Computed values

compound, symmetry, measured, method, ΔHf [eV atom⁻¹]
Li3Ta8Ir8Al3Sn5, Pmm2, -, PBEsol, -0.57
La7Ni8ScO16(O2)8, P1, -, r2SCAN+U, -1.87
RaPb2TeSe2, P-3m1, -, r2SCAN+rVV10, -1.11
columbite-type nickel(II) niobate, -, -, r2SCAN, -2.55
Na3Li3BeS4, P63mc, -, HSEsol, -1.29
realgar (arsenic monosulfide), -, "formation enthalpy = -36.4 kJ/mol for AsS (realgar (α), 298 K)", r2SCAN+rVV10, -0.14
YPt4Cu6Au2 intermetallic, Immm, -, r2SCAN, -0.35
Th3Au4Sn4 intermetallic, I-42m, -, r2SCAN, -0.58
lithium aluminium oxide (LiAlO2), Fd-3m, "LiAlO2 (γ, P41212): formation enthalpy = -1188.7 kJ/mol, or -3.0799 eV/atom (298.15 K, solution calorimetry)", r2SCAN, -2.96
Hf8Zr8C12F9, P-3m1, -, r2SCAN, -1.89
Ba2PdGeSi2, Fmmm, -, r2SCAN+rVV10, -0.69
TiSn4O10, P-1, -, r2SCANh, -2.14
yttrium hafnium oxide Y2HfO5, Cmcm, -, r2SCAN, -3.82
Lu7YInAl7O24, P-1, -, PBE0, -3.33
lanthanum protactinium oxide La3PaO7, Cmcm, -, HSE06, -3.66
SnCl4·3H2O, P21/c, -, r2SCAN+rVV10, -1.16
lithium beryllium silicate (Li2BeSiO4), I-42m, -, r2SCAN+rVV10, -2.79
Li18(AsO5)(AsO4)5, P1, -, r2SCAN+rVV10, -2.03
Ti5Ru4 intermetallic, P-3m1, -, r2SCAN, -0.71
silver gallium oxide Ag5Ga6O12, I-4, -, r2SCAN, -1.34
La2PtSb2, I-42d, -, r2SCAN+rVV10, -1.36
tungsten iron boride WFeB2, Pmc21, -, r2SCAN, -0.26
NaHf2Nb2Ge2O, P4/nmm, -, PBEsol, -1.01
Pt2Zn, I4/mmm, -, r2SCAN, -0.44